Li2InGaTe4 (I-4, no. 82) | r2SCAN+rVV10 | nearest neighbours (Ga–Te): 2.62 Å | nearest neighbours (Li–Te): 2.72 Å | nearest neighbours (In–Te): 2.80 Å
CaTi4Rh5 (P4/mmm, no. 123) | r2SCAN | nearest neighbours (Ti–Rh): 2.55 Å | nearest neighbours (Ca–Ca): 3.08 Å
Y3Co (Pnma, no. 62) | r2SCAN | nearest neighbours (Y–Co): 2.66 Å
RbBa2RuO5 (Immm, no. 71) | r2SCAN | nearest neighbours (Ru–O): 1.98 Å | nearest neighbours (Ba–O): 2.65 Å | nearest neighbours (Rb–O): 3.09 Å
K5AgBr6 (C2/m, no. 12) | r2SCAN+rVV10 | nearest neighbours (Ag–Br): 2.96 Å | nearest neighbours (K–Br): 3.19 Å
CuCrF5 (C2/m) | r2SCAN+U | nearest neighbours (Cu–F): 1.86 Å | nearest neighbours (Cr–F): 1.90 Å
LiNd5S8 (I-4, no. 82) | r2SCAN | nearest neighbours (Li–S): 2.82 Å | nearest neighbours (Nd–S): 2.84 Å
Ca9Al4 (I4/m, no. 87) | r2SCAN | nearest neighbours (Ca–Al): 3.17 Å